According to DFT-r2SCAN, a Ga atom (bonded to 4 O; 3.37 Å from the defect) at an O vacancy (charge 0; the missing O was bonded to 1 In, 2 Ga and 1 Zn; nearest metals Ga at 1.7 Å, Zn at 1.8 Å, In at 2.4 Å, Ga at 2.5 Å and Ga at 3.4 Å) in low-density amorphous InGaZnO₄ (5.53 g/cm³) (remark: not checked against measurements; a learned potential made the glass; with the core hole its sign may differ) has an initial-state Ga 1s core-level shift (CLS) from the mean Ga binding energy in the defect-free film of -0.16 eV and a defect-induced initial-state shift in the Ga 1s binding energy of the same atom of 0.05 eV.

At the RPBE//rev-vdW-DF2 level, the decomposition of adsorbed cyclo[C(CHCH₃)CHCHCHCH] to adsorbed cyclo[C(CHCH₂)CHCHCHCH] and adsorbed H on Si-terminated IrSi(011) (cell axes b < a < c) shows an ETS − EIS, with the adsorbed reactant as initial state of 1.24 eV and an Ea,app (from the gas-phase reactant) of 0.51 eV.

According to DFT-HSE06, wz-GaN:Li,Si with 12.5% Li and 25% Si as percentages of all cation sites (fully relaxed, single Ga₃₀Si₁₂Li₆N₄₈ SQS) (remark: not checked against measurements) has a κ⊥ (static, perpendicular to c, fixed strain) of 9.34 and a static dielectric constant along c at fixed strain of 10.32.

According to DFT-HSE06, a gallium monovacancy in zinc-blende gallium phosphide (space group F4̄3m, No. 216) (charge -1, spin 1, about C3v symmetry, nucleus: P with 4 Ga at 2.36 to 2.39 Å, 3.91 Å from the atom with the most spin, mean of 6 alike) has a local spin population from Voronoi analysis of 0.039 electrons, an atomic s spin population ρs (PAW sphere) of 0.002 electrons and an integrated p spin density inside the atomic PAW sphere of 0.024 electrons.

At the ωB97M-V/C-PCM//B3LYP-D4 level, the aqueous cleavage of the Si-O bond of Si(OSiH3)2F-OSiH3 (a cluster model of SiO2) by water (helped by H2PO4⁻) (3 further explicit waters, etchant at 1 mol/L, associative path) (remark: this method missed its lab check) shows a free energy of the pre-reaction complex with respect to the isolated reactants at 25 °C of 24.9 kJ/mol, a first transition-state free energy referenced to the reactants at infinite separation (silicon–oxygen bond formation, 25 °C) of 48.8 kJ/mol, a Gibbs free energy of the first intermediate (adduct) relative to the separated reactants at 25 °C of 44.6 kJ/mol, a Gibbs free energy of the second transition state (H transfer) relative to the separated reactants at 25 °C of 37.9 kJ/mol, a Gibbs free energy of the second intermediate (adduct) relative to the separated reactants at 25 °C of 34.9 kJ/mol and a Gibbs energy ΔG at 25 °C of the third intermediate (an adduct) referenced to infinitely separated reactants of 50.2 kJ/mol.

According to HSE06 on r2SCAN geometries, a Ga atom (with a share of the trapped electrons; neighbours O at 1.84, 1.91 and 1.92 Å; nearest metal In at 2.62 Å; 1.52 Å from the defect) at an O vacancy (charge 0; the missing O was bonded to 2 In and 1 Ga; nearest metals Ga at 1.5 Å, In at 1.7 Å, In at 2.7 Å, Ga at 3.1 Å and Ga at 3.2 Å) in amorphous InGaO_x (In/Ga = 1/1) (remark: such values missed their lab check; a learned potential made the glass) has a C_Q (e²qQ/h) of ⁷¹Ga of -18.0 MHz and an EFG asymmetry parameter η of 0.29.

At the rev-vdW-DF2//r2SCAN+rVV10 level, the reaction O-H* + SiHCl3 → O-SiHCl2* + HCl on amorphous SiO₂ with 4.1 OH/nm² (1.45 nm² surface unit cell) (remark: not checked against measurements; one patch of a glass that a learned potential made; the reference surface relaxed to a lower form; the slab has a lower form) shows a reaction energy before product desorption, relative to the separated reactants of -0.60 eV, an energy of the separated products relative to the separated reactants of -0.24 eV and a byproduct desorption energy, E_des of 0.36 eV.

According to DD-PBE0, interstitial O in amorphous In-Ga-Zn-O with an In:Ga:Zn atomic ratio of 5:1:3 (electron chemical potential at the CBM, ½O₂ as the reservoir) (remark: a learned potential made the glass; not checked against measurements, and a related check on crystals missed) has a σ(E_f) over sites, q = 0 of 0.22 eV and a σ(E_f) over sites, q = -2 of 0.42 eV.

At the DFT (LDA) level, antipolar orthorhombic (Pbca) Hf0.5Zr0.5O2 with Ga on 3.12% of the cation sites and Ta on 3.12% of the cation sites (stress-free, one quasi-random Hf15Zr15GaTaO64 cell) (remark: not checked against measurements) shows a total energy difference with respect to the polar Pca2_1 polymorph of -12.9 meV per formula unit.

According to RPBE, a 2-atom Au cluster on Co(0001) (lowest heaped or upright form) has a closest Au···Au contact within the cluster of 2.57 angstrom, a shortest bond length to surface Co of 2.59 angstrom, a cluster net charge from Bader analysis of -0.44 e, a cluster-projected net spin moment, Hirshfeld scheme of 0.1 μ_B and a cluster–substrate binding energy excluding the relaxation of the detached cluster (positive = bound) of 1.99 eV.

At the DFT-PBEsol level, Pca2₁ HfO₂ with 3.12% Be on cation sites, compensated by vacancies on 1.56% of O sites (zero stress, single Hf₃₁BeO₆₃ SQS, single domain, axis 1 ∥ long axis, axis 3 ∥ P (fluorite reference)) (remark: not checked against measurements) shows a piezoelectric strain coefficient d33 of -3.1 pm/V, a piezoelectric strain coefficient d31 of -2.5 pm/V, a piezoelectric strain coefficient d32 of -2.1 pm/V, a piezoelectric strain coefficient d15 of -2.0 pm/V, a piezoelectric strain coefficient d24 of 7.1 pm/V and an effective thin-film piezoelectric constant d33,f, clamped in plane, along c of -4.51 pm/V.

According to r2SCAN ΔSCF on r2SCAN+rVV10 geometries, a C atom (bonded to H and 2 C; one of 3 alike) of intact adsorbed pyridine on Ru(0001), with a quarter layer of O in hcp hollows (2×2) (coverage 0.99 per nm²) (remark: not checked against measurements) has a core-level C 1s binding-energy shift (relative to C bonded to H and 2 C in gaseous pyridine, 1.39 and 1.39 Å from its heavy neighbours, after adding the adsorbate-free surface's work function) of -0.75 eV, an initial-state part of the C 1s shift (relative to C bonded to H and 2 C in gaseous pyridine, 1.39 and 1.39 Å from its heavy neighbours, after adding the adsorbate-free surface's work function) of 1.48 eV and a final-state (screening) part of the C 1s shift (relative to C bonded to H and 2 C in gaseous pyridine, 1.39 and 1.39 Å from its heavy neighbours, after adding the adsorbate-free surface's work function) of -2.23 eV.

At the HSE06 on r2SCAN+rVV10 geometries level, tetragonal (P42/nmc) HfO2 with Sc on 3.12% of the cation sites and Ta on 3.12% of the cation sites (stress-free, one quasi-random Hf30ScTaO64 cell) (remark: not checked against measurements) shows an offset of the highest occupied level from that of the polar Pca2_1 phase, aligned at the anions of -0.16 eV and an anion-aligned conduction band edge, with the polar Pca21 phase's conduction band edge as zero of 0.12 eV.

According to harmonic transition-state theory on r2SCAN+rVV10//rev-vdW-DF2, the reaction CH3CH* → CH2CH* + H* on Si-terminated ZrSi2(021) (axes c < a < b) (remark: the same calculation in rev-vdW-DF2 missed its lab check on barriers) has a base-10 logarithm of the forward reaction rate constant in s⁻¹ at 200 °C of 8.2, a base-10 logarithm of the forward reaction rate constant in s⁻¹ at 300 °C of 9.0, a base-10 logarithm of the forward reaction rate constant in s⁻¹ at 400 °C of 9.5 and a log10 of the reverse rate coefficient in s⁻¹ per surface site at 300 °C, for unit coverages of the reacting species of 4.7.

According to ωB97M(2)//PBE0-D3(BJ), the gas-phase reaction Y(OiPr)3 → YH(OiPr)2 + Me2CO (remark: not checked against measurements) has a ΔrH(298 K) of 229.3 kJ/mol.

At the harmonic transition-state theory on optB88-vdW//rev-vdW-DF2 level, the decomposition CH₃N* → CH₂N* + H* over MnP-structured RhSi (011), Si termination, axes b < a < c (remark: the same calculation in rev-vdW-DF2 missed its lab check on barriers) shows a base-10 logarithm of the forward reaction rate constant in s⁻¹ at 200 °C of 9.0, a base-10 logarithm of the forward reaction rate constant in s⁻¹ at 300 °C of 9.6, a base-10 logarithm of the forward reaction rate constant in s⁻¹ at 400 °C of 10.1 and a log10 of the reverse rate coefficient in s⁻¹ per surface site at 300 °C, for unit coverages of the reacting species of 6.3.